Formula	Symmetry	Case	Functional	Result
Cd3SnS3Te	R3m	keeping the Cd3ZnS3Te lattice	r²SCAN	lowest zone-centre optic mode frequency (negative when imaginary) 40.43 1/cm
RbCuO	I4/mmm	-	PBEsol	lowest zone-centre optic mode frequency (negative when imaginary) 48.30 1/cm
ordered InP0.4As0.4Sb0.2	Cm	-	r²SCAN	lowest zone-centre optic mode frequency (negative when imaginary) 42.21 1/cm
ordered Sn0.25Ge0.75S	Pm	under biaxial strain of +2.4% in the (001) plane, other dimensions fixed	rVV10	lowest zone-centre optic mode frequency (negative when imaginary) 38.13 1/cm
Ti4MoCo3	P4/mmm	-	HSE06	lowest zone-centre optic mode frequency (negative when imaginary) 75.07 1/cm
Cs2Ag3H5	C2/m	keeping the Cs2Na3H5 lattice	r²SCAN	lowest zone-centre optic mode frequency (negative when imaginary) -652.1 1/cm; average high-frequency dielectric constant 5.067; n_avg (long-wavelength limit, mean over directions) 2.251
YZr4O9	P1	under 5 GPa pressure	PET-OMat-S (machine-learned potential)	lowest zone-centre optic mode frequency (negative when imaginary) 108.6 1/cm
TiV2N	P4/nmm	-	PBEsol	lowest zone-centre optic mode frequency (negative when imaginary) 118.8 1/cm; basal-plane resistivity due to electron-phonon scattering at room temperature 29.25 μΩ-cm; ρc (phonon-limited, 300 K) 48.90 μΩ-cm; electron-phonon coupling parameter 0.466; average distance an electron travels between collisions at room temperature 3.576 nm
In2Ga5P7	I-4m2	-	PET-OMAD-S (machine-learned potential)	lowest zone-centre optic mode frequency (negative when imaginary) 46.83 1/cm; mean phonon thermal conductivity κph at a temperature of 300 K 33.02 W m⁻¹ K⁻¹; lattice thermal conductivity perpendicular to the c axis at room temperature 39.68 W m⁻¹ K⁻¹; directionally averaged lattice thermal conductivity at room temperature without isotope scattering 34.28 W m⁻¹ K⁻¹
ZrWPtS6	P3m1	-	rVV10	lowest zone-centre optic mode frequency (negative when imaginary) 25.87 1/cm
InGaBAlP4	Pm	[001] axis strained by -3.6%, remaining dimensions unchanged	HSE06	lowest zone-centre optic mode frequency (negative when imaginary) 64.58 1/cm
Hg2Mg4SeTe5	P3m1	-	PBEsol	lowest zone-centre optic mode frequency (negative when imaginary) 15.22 1/cm
ordered ReSTe0.75Se0.25	R3m	(0001) biaxial strain, ε = +1%	PET-OMat-S (machine-learned potential)	lowest zone-centre optic mode frequency (negative when imaginary) 95.92 1/cm
Nb3Mo2WB6	C2	-	PBEsol	lowest zone-centre optic mode frequency (negative when imaginary) 162.5 1/cm
Sn2HfGeN4	Cm	-	PBEsol	lowest zone-centre optic mode frequency (negative when imaginary) 79.92 1/cm
Ti2AlCu	P4/mmm	on the lattice of Ti2AlAg	HSE12	lowest zone-centre optic mode frequency (negative when imaginary) 150.1 1/cm